When an O atom (bonded to 1 Ga and 2 Zn; 2.40 Å from the defect) at an O vacancy holding two H (charge 0; as two H on metals; the missing O was bonded to 2 Ga and 1 Zn; nearest metals Ga at 1.8 Å, Ga at 1.9 Å, Zn at 2.4 Å, Zn at 2.6 Å and Ga at 3.4 Å) in amorphous Ga-Zn-O with Ga:Zn = 1:1 is calculated with HSE06 on r²SCAN geometries (remark: such values missed their lab check; a learned potential made the glass; includes a lasting rearrangement of the glass), the quadrupole coupling C_Q of ¹⁷O is 3.42 MHz.

When an O atom (bonded to 1 In, 2 Ga and 1 Zn; 3.04 Å from the defect) at an O vacancy with one H 2.8 Å away (charge -1; as H on metal; the missing O was bonded to 4 In; the metals nearest to the vacant site are In at 1.7 Å, In at 2.0 Å, In at 2.2 Å, In at 2.4 Å and Ga at 3.4 Å) in a-In–Ga–Zn–O with cation ratio In:Ga:Zn = 3:2:1 is calculated with DFT-r2SCAN (remark: such values missed their lab check; a learned potential made the glass; it may ionize in a larger cell; metals trap two of the electrons, and in HSE06 such forms are almost never as stable as charge +1), the quadrupole coupling C_Q of ¹⁷O is -2.87 MHz and the field-gradient asymmetry η is 0.71.

When an O atom (bonded to 1 In and 3 Zn; 3.78 Å from the defect) at an O vacancy holding two H (charge +2; as one H on metal and a hydroxyl; the missing O was bonded to 3 In and 1 Zn; nearest metals Zn at 1.7 Å, In at 2.0 Å, In at 2.6 Å, In at 3.0 Å and In at 3.6 Å) in amorphous In-Zn-O with In:Zn = 1:3 is calculated with DFT-r2SCAN (remark: such values missed their lab check; a learned potential made the glass), the quadrupole coupling C_Q of ¹⁷O is 1.77 MHz and the field-gradient asymmetry η is 0.62.

We ran LAK on r²SCAN geometries on an O atom (bonded to 3 In and 1 Zn; 3.98 Å from the defect) at interstitial H (charge +1; as a hydroxyl; nearest metals Zn at 2.4 Å, Zn at 2.6 Å, Zn at 2.8 Å, Ga at 2.9 Å and In at 3.0 Å) in a-In–Ga–Zn–O with cation ratio In:Ga:Zn = 1:1:2 (remark: such values missed their lab check; a learned potential made the glass; includes a lasting rearrangement of the glass) and found that its quadrupole coupling C_Q of ¹⁷O is 1.68 MHz.

We ran LAK on r²SCAN geometries on an O atom (of a hydroxyl; neighbours In at 2.08 Å (which has 5 O), Ga at 2.13 Å (5 O), In at 2.36 Å (6 O); H at 0.965 Å; 0.97 Å from the defect) at interstitial H (charge -1; as a hydroxyl; nearest metals Ga at 2.5 Å, Ga at 2.7 Å, In at 2.7 Å, In at 2.7 Å and Zn at 2.8 Å) in a-In–Ga–Zn–O with cation ratio In:Ga:Zn = 1:4:1 (remark: such values missed their lab check; a learned potential made the glass; metals trap two of the electrons, and in HSE06 such forms are almost never as stable as charge +1; includes a lasting rearrangement of the glass) and found that its quadrupole coupling C_Q of ¹⁷O is -6.68 MHz and its field-gradient asymmetry η is 0.56.

We ran DFT-r2SCAN on an O atom (bonded to 1 In and 2 Zn; to 2 In and 2 Zn without the defect; 2.80 Å from the defect) at an O vacancy with one H 2.7 Å away (charge -1; as H on metal; the missing O was bonded to 1 In, 1 Ga and 1 Zn; the metals nearest to the vacant site are Zn at 1.8 Å, In at 1.8 Å, In at 2.8 Å, In at 2.9 Å and Ga at 3.1 Å) in a-In–Ga–Zn–O with cation ratio In:Ga:Zn = 4:2:3 (remark: such values missed their lab check; a learned potential made the glass; metals trap two of the electrons, and in HSE06 such forms are almost never as stable as charge +1) and found that its quadrupole coupling C_Q of ¹⁷O is -2.41 MHz and its field-gradient asymmetry η is 0.79.

When an O atom (bonded to 1 Ga and 3 Zn; 2.74 Å from the defect) at an O vacancy holding one H (charge +1; as H on metal; the missing O was bonded to 2 Ga and 1 Zn; nearest metals Ga at 1.7 Å, Zn at 2.0 Å, Ga at 2.9 Å, Zn at 3.1 Å and Ga at 3.4 Å) in amorphous Ga-Zn-O with Ga:Zn = 1:5 is calculated with LAK on r²SCAN geometries (remark: such values missed their lab check; a learned potential made the glass), the quadrupole coupling C_Q of ¹⁷O is 2.37 MHz.

When an O atom (bonded to 4 In at 2.11 to 2.16 Å) in a-In$_2$O$_3$ (defect-free, quenched sample 6) is calculated with LAK on r²SCAN geometries (remark: such values missed their lab check; a learned potential made the glass), the quadrupole coupling C_Q of ¹⁷O is 3.15 MHz.

We ran LAK on r²SCAN geometries on an O atom (bonded to 4 Ga; 2.60 Å from the defect) at an O vacancy holding two H (charge 0; as two H on metals; the missing O was bonded to 3 Ga; nearest metals Ga at 1.9 Å, Ga at 1.9 Å, Ga at 2.1 Å, Ga at 3.1 Å and Ga at 3.6 Å) in amorphous In-Ga oxide (In:Ga = 1:5) (remark: such values missed their lab check; a learned potential made the glass) and found that its quadrupole coupling C_Q of ¹⁷O is -4.38 MHz.

When an O atom (bonded to 1 In and 3 Zn; 2.67 Å from the defect) at an O vacancy holding two H (charge 0; as two H on metals; the missing O was bonded to 1 In and 3 Zn; nearest metals Zn at 1.9 Å, Zn at 2.0 Å, In at 2.1 Å, Zn at 2.7 Å and Zn at 2.9 Å) in amorphous In-Zn-O with In:Zn = 1:2 is calculated with DFT-r2SCAN (remark: such values missed their lab check; a learned potential made the glass), the quadrupole coupling C_Q of ¹⁷O is -2.42 MHz and the field-gradient asymmetry η is 0.37.

When an O atom (neighbours Ga at 1.87 Å (which has 4 O), Ga at 1.88 Å (4 O), Zn at 1.93 Å (4 O); 2.53 Å from the defect) at an O vacancy (charge 0; the missing O was bonded to 2 Ga and 1 Zn; nearest metals Ga at 1.6 Å, Ga at 1.6 Å, Zn at 2.3 Å, Ga at 2.9 Å and Ga at 3.2 Å) in amorphous Ga-Zn-O with Ga:Zn = 5:1 is calculated with DFT-r2SCAN (remark: such values missed their lab check; a learned potential made the glass), the quadrupole coupling C_Q of ¹⁷O is 5.67 MHz and the field-gradient asymmetry η is 0.37.

When an O atom (bonded to 3 In; 3.64 Å from the defect) at interstitial H (charge -1; as a hydroxyl; nearest metals Ga at 2.3 Å, In at 2.7 Å, Zn at 2.7 Å, In at 2.9 Å and In at 3.0 Å) in a-In–Ga–Zn–O with cation ratio In:Ga:Zn = 2:1:3 is calculated with LAK on r²SCAN geometries (remark: such values missed their lab check; a learned potential made the glass; the structure isn't a minimum in HSE06; it may ionize in a larger cell; metals trap two of the electrons, and in HSE06 such forms are almost never as stable as charge +1; the sign means little, as η is near 1), the quadrupole coupling C_Q of ¹⁷O is -4.07 MHz.

We ran HSE06 on r²SCAN geometries on an O atom (bonded to 3 Ga; 3.45 Å from the defect) at an O vacancy (charge +2; the missing O was bonded to 3 Ga; nearest metals Ga at 2.2 Å, Ga at 2.5 Å, Ga at 2.6 Å, Ga at 2.8 Å and Ga at 3.1 Å) in amorphous In-Ga-O with In:Ga = 2:1 (remark: such values missed their lab check; a learned potential made the glass; the structure isn't a minimum in HSE06) and found that its quadrupole coupling C_Q of ¹⁷O is 6.88 MHz.

When an O atom (bonded to 4 In; 2.72 Å from the defect) at an O vacancy holding one H (charge -1; as H on metal; the missing O was bonded to 3 In; nearest metals In at 1.4 Å, In at 2.2 Å, In at 2.6 Å, In at 3.6 Å and Ga at 3.8 Å) in a-In–Ga–Zn–O with cation ratio In:Ga:Zn = 4:1:1 is calculated with DFT-r2SCAN (remark: such values missed their lab check; a learned potential made the glass; metals trap two of the electrons, and in HSE06 such forms are almost never as stable as charge +1; includes a lasting rearrangement of the glass), the quadrupole coupling C_Q of ¹⁷O is -2.37 MHz and the field-gradient asymmetry η is 0.61.

We ran LAK on r²SCAN geometries on an O atom (bonded to 2 Ga and 1 Zn; 2.62 Å from the defect) at interstitial H (charge -1; as a hydroxyl; nearest metals Ga at 2.6 Å, Ga at 2.6 Å, Ga at 2.8 Å, Ga at 3.4 Å and Zn at 3.4 Å) in a-In–Ga–Zn–O with cation ratio In:Ga:Zn = 2:3:1 (remark: such values missed their lab check; a learned potential made the glass; it may ionize in a larger cell; metals trap two of the electrons, and in HSE06 such forms are almost never as stable as charge +1) and found that its quadrupole coupling C_Q of ¹⁷O is 4.12 MHz.

We ran LAK on r²SCAN geometries on an O atom (bonded to 3 Ga; to 1 In and 3 Ga without the defect; 3.71 Å from the defect) at an O vacancy with one H 4.3 Å away (charge +1; as H on metal; the missing O was bonded to 3 Ga and 1 Zn; the metals nearest to the vacant site are Ga at 2.1 Å, Zn at 2.2 Å, Ga at 2.4 Å, Ga at 2.5 Å and Ga at 3.1 Å) in amorphous InGaZnO4 of low density (5.53 g/cm³) (remark: such values missed their lab check; a learned potential made the glass; the structure isn't a minimum in HSE06) and found that its quadrupole coupling C_Q of ¹⁷O is 4.37 MHz.

When an O atom (bonded to 1 In and 3 Zn at 1.95 to 2.29 Å) in amorphous In-Ga-Zn oxide (In:Ga:Zn = 1:1:4) (defect-free, quenched sample 5) is calculated with LAK on r²SCAN geometries (remark: such values missed their lab check; a learned potential made the glass), the quadrupole coupling C_Q of ¹⁷O is -2.62 MHz.

We ran HSE06 on r²SCAN geometries on an O atom (neighbours Zn at 1.90 Å (which has 3 O), Zn at 1.94 Å (4 O), Zn at 1.98 Å (4 O), Zn at 2.03 Å (4 O); 3.02 Å from the defect) at an O vacancy (charge 0; the missing O was bonded to 1 In and 3 Zn; nearest metals In at 2.1 Å, Zn at 2.2 Å, Zn at 2.5 Å, Zn at 2.7 Å and Zn at 3.1 Å) in amorphous In-Zn-O with In:Zn = 1:5 (remark: such values missed their lab check; a learned potential made the glass; it may ionize in a larger cell) and found that its quadrupole coupling C_Q of ¹⁷O is 3.41 MHz and its field-gradient asymmetry η is 0.53.

We ran HSE06 on r²SCAN geometries on an O atom (bonded to 4 In; 3.26 Å from the defect) at interstitial H (charge +1; as a hydroxyl; nearest metals In at 2.5 Å, In at 2.6 Å, In at 2.6 Å, In at 2.8 Å and In at 3.1 Å) in a-In–Ga–Zn–O with cation ratio In:Ga:Zn = 10:1:1 (remark: such values missed their lab check; a learned potential made the glass; includes a lasting rearrangement of the glass) and found that its quadrupole coupling C_Q of ¹⁷O is 4.41 MHz.

When an O atom (bonded to 3 Ga; 3.91 Å from the defect) at interstitial H (charge -1; as a hydroxyl; nearest metals Ga at 2.4 Å, Ga at 2.6 Å, Ga at 3.0 Å, Ga at 3.4 Å and Ga at 3.4 Å) in amorphous Ga2O3 is calculated with DFT-r2SCAN (remark: such values missed their lab check; a learned potential made the glass; metals trap two of the electrons; includes a lasting rearrangement of the glass), the quadrupole coupling C_Q of ¹⁷O is 5.31 MHz and the field-gradient asymmetry η is 0.14.

We ran HSE06 on r²SCAN geometries on an O atom (bonded to 1 In, 1 Ga and 1 Zn; 3.90 Å from the defect) at interstitial H (charge +1; as a hydroxyl; nearest metals Ga at 2.4 Å, Ga at 2.5 Å, In at 2.6 Å, Ga at 2.7 Å and In at 3.0 Å) in a-In–Ga–Zn–O with cation ratio In:Ga:Zn = 1:2:1 (remark: such values missed their lab check; a learned potential made the glass) and found that its quadrupole coupling C_Q of ¹⁷O is 5.07 MHz.

We ran DFT-r2SCAN on an O atom (bonded to 4 In; 3.62 Å from the defect) at interstitial H (charge -1; as H on metal; nearest metals Zn at 1.8 Å, In at 2.0 Å, In at 3.3 Å, In at 3.3 Å and In at 3.4 Å) in amorphous In-Zn-O with In:Zn = 5:1 (remark: such values missed their lab check; a learned potential made the glass; usually not the lowest form at this charge) and found that its quadrupole coupling C_Q of ¹⁷O is 2.98 MHz and its field-gradient asymmetry η is 0.79.

When an O atom (bonded to 1 In and 3 Zn; 3.50 Å from the defect) at an O vacancy (charge +2; the missing O was bonded to 1 Ga and 3 Zn; nearest metals Zn at 2.0 Å, Zn at 2.1 Å, Zn at 2.1 Å, Ga at 2.5 Å and Zn at 3.2 Å) in a-In–Ga–Zn–O with cation ratio In:Ga:Zn = 1:3:6 is calculated with LAK on r²SCAN geometries (remark: such values missed their lab check; a learned potential made the glass), the quadrupole coupling C_Q of ¹⁷O is 1.48 MHz.

When an O atom (bonded to 2 In and 1 Ga; 2.81 Å from the defect) at interstitial H (charge -1; as a hydroxyl; nearest metals Ga at 2.4 Å, Ga at 2.5 Å, Ga at 2.6 Å, Ga at 2.6 Å and In at 2.8 Å) in amorphous In-Ga oxide (In:Ga = 1:2) is calculated with HSE06 on r²SCAN geometries (remark: such values missed their lab check; a learned potential made the glass; metals trap two of the electrons, and in HSE06 such forms are almost never as stable as charge +1; includes a lasting rearrangement of the glass), the quadrupole coupling C_Q of ¹⁷O is 5.84 MHz.

We ran HSE06 on r²SCAN geometries on an O atom (bonded to 2 In and 1 Ga; 3.35 Å from the defect) at an O vacancy (charge 0; the missing O was bonded to 3 In and 1 Ga; nearest metals In at 1.7 Å, In at 2.0 Å, Ga at 2.4 Å, In at 2.7 Å and In at 3.6 Å) in amorphous In-Ga-O with In:Ga = 3:1 (remark: such values missed their lab check; a learned potential made the glass) and found that its quadrupole coupling C_Q of ¹⁷O is 4.80 MHz.

When an O atom (bonded to 1 In and 2 Ga at 1.85 to 2.20 Å) in amorphous In-Ga oxide (In:Ga = 1:1) (defect-free, quenched sample 8) is calculated with r²SCAN with semicore states (remark: such values missed their lab check; a learned potential made the glass), the quadrupole coupling C_Q of ¹⁷O is 5.65 MHz.

We ran HSE06 on r²SCAN geometries on an O atom (of a hydroxyl; neighbours In at 2.28 Å (which has 6 O), In at 2.36 Å (6 O), In at 2.53 Å (4 O); H at 0.995 Å; 0.99 Å from the defect) at interstitial H (charge -1; as a hydroxyl; nearest metals In at 2.4 Å, In at 2.7 Å, In at 2.7 Å, In at 2.8 Å and Zn at 2.8 Å) in amorphous In-Zn-O with In:Zn = 2:1 (remark: such values missed their lab check; a learned potential made the glass; the structure isn't a minimum in HSE06; it may ionize in a larger cell; metals trap two of the electrons, and in HSE06 such forms are almost never as stable as charge +1) and found that its quadrupole coupling C_Q of ¹⁷O is -4.79 MHz and its field-gradient asymmetry η is 0.45.

We ran HSE06 on r²SCAN geometries on an O atom (bonded to 3 Zn; 3.16 Å from the defect) at an O vacancy (charge 0; the missing O was bonded to 1 Ga and 3 Zn; nearest metals Zn at 1.5 Å, Ga at 1.7 Å, Zn at 2.2 Å, Zn at 2.2 Å and Zn at 3.3 Å) in amorphous Ga-Zn-O with Ga:Zn = 1:2 (remark: such values missed their lab check; a learned potential made the glass) and found that its quadrupole coupling C_Q of ¹⁷O is 5.33 MHz.

We ran DFT-r2SCAN on an O atom (bonded to 2 In and 2 Zn; 2.50 Å from the defect) at an O vacancy holding two H (charge 0; as two H on metals; the missing O was bonded to 3 In and 1 Zn; nearest metals Zn at 1.9 Å, In at 2.1 Å, In at 2.2 Å, In at 2.8 Å and In at 3.0 Å) in amorphous In-Zn oxide (In:Zn = 1:1) (remark: such values missed their lab check; a learned potential made the glass; the sign means little, as η is near 1) and found that its quadrupole coupling C_Q of ¹⁷O is 2.08 MHz and its field-gradient asymmetry η is 0.93.

We ran DFT-r2SCAN on an O atom (bonded to 2 In, 1 Ga and 1 Zn; 2.85 Å from the defect) at an O vacancy with one H 2.7 Å away (charge -1; as H on metal; the missing O was bonded to 1 In and 3 Zn; the metals nearest to the vacant site are Zn at 1.6 Å, Zn at 1.8 Å, In at 2.0 Å, Zn at 2.2 Å and Zn at 3.1 Å) in amorphous In-Ga-Zn oxide (In:Ga:Zn = 5:1:6) (remark: such values missed their lab check; a learned potential made the glass; it may ionize in a larger cell; metals trap two of the electrons, and in HSE06 such forms are almost never as stable as charge +1) and found that its quadrupole coupling C_Q of ¹⁷O is 1.67 MHz and its field-gradient asymmetry η is 0.86.